Computed values

crystal; space group; theory; result
B14NiY4; P4/mnc, #128; r2SCAN; "interband ε2 (0.5 eV) 83; interband ε2 (0.75 eV) 38; interband ε2 (1 eV) 21; interband ε2 (1.25 eV) 18; interband ε2 (1.5 eV) 16; interband ε2 (2 eV) 12"
C14 Laves phase DyMg2; P63/mmc; r2SCAN; "interband ε2 (3 eV) 10; interband ε2 (5 eV) 5.4"
SnTiZn; Amm2, #38; r2SCAN; "interband ε2 (0.5 eV) 47; interband ε2 (0.75 eV) 34; interband ε2 (1 eV) 28; interband ε2 (1.25 eV) 26; interband ε2 (1.5 eV) 23; interband ε2 (2 eV) 21"
Hf2MgN3; Pnma, #62; r2SCAN; "interband ε2 (3 eV) 1.3; interband ε2 (5 eV) 5.1"
Cu5Pd6Te; Immm, #71; r2SCAN; "interband ε2 (0.5 eV) 90; interband ε2 (0.75 eV) 58; interband ε2 (1 eV) 41; interband ε2 (1.25 eV) 33; interband ε2 (1.5 eV) 27; interband ε2 (2 eV) 18"
HgK6O2; P-31m, #162; r2SCAN+rVV10; "interband ε2 (0.5 eV) 21; interband ε2 (0.75 eV) 11; interband ε2 (1 eV) 2.9; interband ε2 (1.25 eV) 0.24; interband ε2 (1.5 eV) 1.5; interband ε2 (2 eV) 2.4"
FePd3Sc4; P4/mmm, #123; r2SCAN; "interband ε2 (0.5 eV) 37; interband ε2 (0.75 eV) 24; interband ε2 (1 eV) 25; interband ε2 (1.25 eV) 19; interband ε2 (1.5 eV) 14; interband ε2 (2 eV) 8.8"
MgZrAu2Zn2; P-3m1; r2SCAN; "interband ε2 (0.5 eV) 70; interband ε2 (0.75 eV) 33; interband ε2 (1 eV) 18; interband ε2 (1.25 eV) 11; interband ε2 (1.5 eV) 10; interband ε2 (2 eV) 14"
ZrCu2Zn9; P6/mmm; r2SCAN; "interband ε2 (0.5 eV) 87; interband ε2 (0.75 eV) 48; interband ε2 (1 eV) 36; interband ε2 (1.25 eV) 37; interband ε2 (1.5 eV) 30; interband ε2 (2 eV) 37"
SrYBi2; R-3m; r2SCAN+rVV10; "interband ε2 (3 eV) 4.9; interband ε2 (5 eV) 9.2"
B4HoRe; Pbam, #55; r2SCAN; "interband ε2 (3 eV) 13; interband ε2 (5 eV) 11"
Au5Ca; F-43m, #216; r2SCAN; "interband ε2 (0.5 eV) 89; interband ε2 (0.75 eV) 28; interband ε2 (1 eV) 22; interband ε2 (1.25 eV) 24; interband ε2 (1.5 eV) 39; interband ε2 (2 eV) 16"
Ca3Mg4Rh4; Immm, #71; r2SCAN; "interband ε2 (0.5 eV) 54; interband ε2 (0.75 eV) 47; interband ε2 (1 eV) 35; interband ε2 (1.25 eV) 32; interband ε2 (1.5 eV) 21; interband ε2 (2 eV) 16"
InMgNi2; P63/mmc, #194; r2SCAN; "interband ε2 (3 eV) 9.9; interband ε2 (5 eV) 7.4"
CaMg4; I4/m, #87; r2SCAN; "interband ε2 (0.5 eV) 81; interband ε2 (0.75 eV) 95; interband ε2 (1 eV) 57; interband ε2 (1.25 eV) 35; interband ε2 (1.5 eV) 22; interband ε2 (2 eV) 9.5"
SScY; Pmmn, #59; r2SCAN; "interband ε2 (3 eV) 6.1; interband ε2 (5 eV) 4.7"
AuIn2Sr; Cmcm, #63; r2SCAN; "interband ε2 (3 eV) 13; interband ε2 (5 eV) 3.7"
Pt2YZn4; P42/mnm, #136; r2SCAN; "interband ε2 (0.5 eV) 64; interband ε2 (0.75 eV) 44; interband ε2 (1 eV) 38; interband ε2 (1.25 eV) 27; interband ε2 (1.5 eV) 24; interband ε2 (2 eV) 17"
Pd7Ge2Bi; I4/mmm; r2SCAN; "interband ε2 (3 eV) 11; interband ε2 (5 eV) 7.1"
Sr3Ir4Si4; Immm; r2SCAN; "interband ε2 (0.5 eV) 47; interband ε2 (0.75 eV) 45; interband ε2 (1 eV) 30; interband ε2 (1.25 eV) 26; interband ε2 (1.5 eV) 20; interband ε2 (2 eV) 18"
Co9MnNb2; P4/mmm, #123; r2SCAN; "interband ε2 (3 eV) 22; interband ε2 (5 eV) 7.6"
Ni12Sc2Si7; P-3, #147; r2SCAN; "interband ε2 (3 eV) 11; interband ε2 (5 eV) 8.7"
Ta6Si5; Ibam; r2SCAN; "interband ε2 (3 eV) 18; interband ε2 (5 eV) 12"
YMgAlGe2; P3m1; r2SCAN; "interband ε2 (3 eV) 20; interband ε2 (5 eV) 9.6"
Ca2GaZn5; Cmcm, #63; r2SCAN; "interband ε2 (0.5 eV) 101; interband ε2 (0.75 eV) 70; interband ε2 (1 eV) 49; interband ε2 (1.25 eV) 31; interband ε2 (1.5 eV) 21; interband ε2 (2 eV) 14"
N2SbTe2; C2/m, #12; r2SCAN+rVV10; "interband ε2 (0.5 eV) 3.7; interband ε2 (0.75 eV) 2.9; interband ε2 (1 eV) 2.2; interband ε2 (1.25 eV) 4.5; interband ε2 (1.5 eV) 3.4; interband ε2 (2 eV) 2.2"
C3Nb4Zn; P63/mmc, #194; r2SCAN; "interband ε2 (0.5 eV) 40; interband ε2 (0.75 eV) 34; interband ε2 (1 eV) 37; interband ε2 (1.25 eV) 36; interband ε2 (1.5 eV) 40; interband ε2 (2 eV) 30"
Ag3Sb3ScSe8; R-3m, #166; r2SCAN; "interband ε2 (3 eV) 23; interband ε2 (5 eV) 6.1"
Mg2SnTi; P4/mmm, #123; r2SCAN; "interband ε2 (3 eV) 19; interband ε2 (5 eV) 11"
AgLaY; Cmcm, #63; r2SCAN; "interband ε2 (0.5 eV) 68; interband ε2 (0.75 eV) 47; interband ε2 (1 eV) 33; interband ε2 (1.25 eV) 24; interband ε2 (1.5 eV) 21; interband ε2 (2 eV) 16"
Ti3BTe; P21/m; r2SCAN; "interband ε2 (3 eV) 15; interband ε2 (5 eV) 9.0"
FeGaMnZn; I-4m2, #119; r2SCAN; "interband ε2 (3 eV) 11; interband ε2 (5 eV) 9.8"